Simulation summary

Formula; Method; Formation energy [eV per atom]
Heusler LiAg2Sn; GGA-PBEsol; -0.26